## AlAsIn3P2Sb (space group Ima2)
PET-MAD-S 1.6 (machine-learned potential) results
ΔH_f: -0.36 eV/atom

## hexagonal cadmium sulfide (11-20), d_slab = 6.3 Å
LDA results
surface energy: 0.56 J/m2

## Ge7Si3 (space group R3m)
PBE+rVV10L results
calculated largest energy gap near the Fermi level: 0.204 eV
calculated occupied-unoccupied gap: 0.204 eV

## Al5Ga3PAs7 (space group Cm)
r²SCAN results
ΔH_f: -0.57 eV/atom

## AgNa3O2 (space group R-3c)
PBEsol+U results
remark: doubtful
hole conductivity effective mass (directional harmonic mean): 2.671 m0

## C2InV (space group R3m), C-site P (P_C) (next to 1 In and 3 V), 7.14% P substitution
GGA-PBEsol results
lattice constant a: 3.454 angstrom
c-axis lattice parameter: 16.41 angstrom
average distance from the dopant site to its 4 nearest neighbors: 2.406 angstrom
atomic volume change ΔΩ/Ω_0: 3.615 %

## SnGe3Se3Te (space group Pm), neutral Te vacancy, 32-atom cell, from the pure elements
optB88-vdW results
remark: doubtful: it includes the strain energy of another functional's geometry
formation energy E_f: 1.89 eV

## HfSSe, neutral S-on-Se antisite (S_Se) in a sheet, +2.4% in-plane biaxial strain, 36-atom supercell
HSE03 results
calculated largest energy gap near the Fermi level: 1.674 eV
calculated occupied-unoccupied gap: 1.674 eV